HfB2 [P6/mmm, hexagonal], vacancy-mediated osmium diffusion, Hf-site substitutional–vacancy pair, vacancy also on the Hf site by optB86b-vdW on r2SCAN geometries (remark: not checked against measurements; may not be converged with the cell's size) => solute-vacancy binding energy (positive if they attract) 0.85 eV
VN [P-6m2, hexagonal], vacancy-mediated beryllium diffusion, replacing vanadium, with a vanadium-site vacancy as its partner by RPBE on r2SCAN geometries (remark: not checked against measurements; a structure wasn't relaxed in its final electronic state) => solute-vacancy binding energy (positive if they attract) 1.17 eV
Ti2CN [I41/amd, tetragonal], vacancy-mediated palladium diffusion, ordered compound, not a random alloy, X_Ti–V_Ti pair (X = migrating atom) by optB86b-vdW on r2SCAN geometries (remark: not checked against measurements) => solute-vacancy binding energy (positive if they attract) 0.26 eV
Ti2N [P42/mnm, tetragonal], vacancy-mediated sodium diffusion, Ti-site substitutional–vacancy pair, vacancy also on the Ti site by PBEsol on r2SCAN geometries (remark: not checked against measurements) => solute-vacancy binding energy (positive if they attract) 0.33 eV
OsAl [Pm-3m], Pd migration by the vacancy mechanism, on Al's site, paired with a vacancy of Al by PBEsol on r2SCAN geometries (remark: not checked against measurements; a lower, disordered structure isn't counted; in the lowest pair an atom of Os has filled the Al vacancy and left its own site empty) => solute-vacancy binding energy (positive if they attract) 0.47 eV
MoSi2 [I4/mmm, tetragonal], vacancy-mediated magnesium diffusion, Si-site substitutional–vacancy pair, vacancy also on the Si site by r2SCAN (remark: not checked against measurements; may not be converged with the cell's size) => solute-vacancy binding energy (positive if they attract) -0.25 eV
Ti2AlC [P63/mmc, hexagonal], vacancy-mediated zinc diffusion, Al-site substitutional–vacancy pair, vacancy also on the Al site by r2SCAN (remark: not checked against measurements) => solute-vacancy binding energy (positive if they attract) 0.07 eV
Ti3SiC2 [P63/mmc], Ge migration by the vacancy mechanism, on Si's site, paired with a vacancy of Si by PBEsol on r2SCAN geometries (remark: not checked against measurements) => solute-vacancy binding energy (positive if they attract) 0.01 eV
IrO2 [P42/mnm, tetragonal], vacancy-mediated sodium diffusion, Ir-site substitutional–vacancy pair, vacancy also on the Ir site by optB86b-vdW on r2SCAN geometries (remark: not checked against measurements; a structure wasn't relaxed in its final electronic state) => solute-vacancy binding energy (positive if they attract) 0.04 eV
MoN [Pnma], Sc migration by the vacancy mechanism, on Mo's site, paired with a vacancy of Mo, axes b < c < a by RPBE on r2SCAN geometries (remark: not checked against measurements; the perfect host can distort, which makes this less sure; a structure wasn't relaxed in its final electronic state) => solute-vacancy binding energy (positive if they attract) 0.44 eV
NbN [P-6m2], Pt migration by the vacancy mechanism, on N's site, paired with a vacancy of N by optB86b-vdW on r2SCAN geometries (remark: not checked against measurements) => solute-vacancy binding energy (positive if they attract) 0.78 eV
ZrB2 [P6/mmm, hexagonal], vacancy-mediated iron diffusion, Zr-site substitutional–vacancy pair, vacancy also on the Zr site by optB86b-vdW on r2SCAN geometries (remark: not checked against measurements; may not be converged with the cell's size) => solute-vacancy binding energy (positive if they attract) 0.04 eV
MoC [P-6m2, hexagonal], vacancy-mediated platinum diffusion, Mo-site substitutional–vacancy pair, vacancy also on the Mo site by PBEsol on r2SCAN geometries (remark: not checked against measurements) => solute-vacancy binding energy (positive if they attract) 0.75 eV
Ru2Al3 [I4/mmm, tetragonal], vacancy-mediated molybdenum diffusion, Ru-site substitutional–vacancy pair, vacancy also on the Ru site by PBEsol on r2SCAN geometries (remark: not checked against measurements) => solute-vacancy binding energy (positive if they attract) 0.25 eV
WSi2 [I4/mmm, tetragonal], vacancy-mediated palladium diffusion, W-site substitutional–vacancy pair, vacancy also on the W site by r2SCAN (remark: not checked against measurements; may not be converged with the cell's size) => solute-vacancy binding energy (positive if they attract) 0.33 eV
ScAl [Pm-3m], Be migration by the vacancy mechanism, on Sc's site, paired with a vacancy of Sc by PBEsol on r2SCAN geometries (remark: not checked against measurements; may not be converged with the cell's size) => solute-vacancy binding energy (positive if they attract) 0.19 eV
IrAl [Pm-3m, cubic], vacancy-mediated tin diffusion, starting from Sn_Ir + V_Ir, lowest-energy pair with Sn moved to the Al site by PBEsol on r2SCAN geometries (remark: not checked against measurements; a lower resting form in this method isn't counted; may not be converged with the cell's size; the host rearranges differently round the pair and the lone vacancy) => solute-vacancy binding energy (positive if they attract) 0.20 eV
Ni3Si [Pm-3m, cubic], vacancy-mediated cobalt diffusion, Ni-site substitutional–vacancy pair, vacancy also on the Ni site by optB86b-vdW on r2SCAN geometries (remark: not checked against measurements) => solute-vacancy binding energy (positive if they attract) 0.03 eV
RhAl [Pm-3m, cubic], vacancy-mediated nickel diffusion, Rh-site substitutional–vacancy pair, vacancy also on the Rh site by PBEsol on r2SCAN geometries (remark: not checked against measurements) => solute-vacancy binding energy (positive if they attract) 0.13 eV
Nb2N [P-31m, trigonal], vacancy-mediated gold diffusion, Nb-site substitutional–vacancy pair, vacancy also on the Nb site by RPBE on r2SCAN geometries (remark: not checked against measurements) => solute-vacancy binding energy (positive if they attract) 0.57 eV
AuAl2 [Fm-3m, cubic], vacancy-mediated zinc diffusion, Al-site substitutional–vacancy pair, vacancy also on the Al site by r2SCAN (remark: not checked against measurements) => solute-vacancy binding energy (positive if they attract) 0.05 eV
V2N [P-31m, trigonal], vacancy-mediated iron diffusion, replacing vanadium, with a vanadium-site vacancy as its partner by PBEsol on r2SCAN geometries (remark: not checked against measurements) => solute-vacancy binding energy (positive if they attract) 0.42 eV
ZrN [Fm-3m, cubic], vacancy-mediated indium diffusion, N-site substitutional–vacancy pair, vacancy also on the N site by RPBE on r2SCAN geometries (remark: not checked against measurements) => solute-vacancy binding energy (positive if they attract) 0.20 eV
Ti2AlN [P63/mmc, hexagonal], vacancy-mediated gold diffusion, Al-site substitutional–vacancy pair, vacancy also on the Al site by optB86b-vdW on r2SCAN geometries (remark: not checked against measurements) => solute-vacancy binding energy (positive if they attract) 0.03 eV
ZrSi2 [Cmcm], Bi migration by the vacancy mechanism, on Si's site, paired with a vacancy of Si, axes c < a < b by RPBE on r2SCAN geometries (remark: not checked against measurements) => solute-vacancy binding energy (positive if they attract) 0.42 eV
Ni2Al3 [P-3m1, trigonal], vacancy-mediated platinum diffusion, Al-site substitutional–vacancy pair, vacancy also on the Al site by RPBE on r2SCAN geometries (remark: not checked against measurements; the host rearranges differently round the pair and the lone vacancy; in the lowest pair an atom of Ni has filled the Al vacancy and left its own site empty) => solute-vacancy binding energy (positive if they attract) 0.42 eV
NiSi2 [Fm-3m], In migration by the vacancy mechanism, on Si's site, paired with a vacancy of Si by RPBE on r2SCAN geometries (remark: not checked against measurements) => solute-vacancy binding energy (positive if they attract) 0.16 eV
RuTi [Pm-3m, cubic], vacancy-mediated silicon diffusion, Ru-site substitutional–vacancy pair, vacancy also on the Ru site by RPBE on r2SCAN geometries (remark: not checked against measurements; a structure wasn't relaxed in its final electronic state) => solute-vacancy binding energy (positive if they attract) 0.22 eV
HfC [Fm-3m, cubic], vacancy-mediated aluminum diffusion, C-site substitutional–vacancy pair, vacancy also on the C site by optB86b-vdW on r2SCAN geometries (remark: not checked against measurements) => solute-vacancy binding energy (positive if they attract) 0.10 eV
W2C [P-31m], La migration by the vacancy mechanism, on W's site, paired with a vacancy of W by r2SCAN (remark: not checked against measurements) => solute-vacancy binding energy (positive if they attract) 2.51 eV
Mo3Al [Pm-3n, cubic], vacancy-mediated lithium diffusion, Mo-site substitutional–vacancy pair, vacancy also on the Mo site by RPBE on r2SCAN geometries (remark: not checked against measurements) => solute-vacancy binding energy (positive if they attract) 0.71 eV
TiC [Fm-3m, cubic], vacancy-mediated potassium diffusion, Ti-site substitutional–vacancy pair, vacancy also on the Ti site by optB86b-vdW on r2SCAN geometries (remark: not checked against measurements) => solute-vacancy binding energy (positive if they attract) 4.29 eV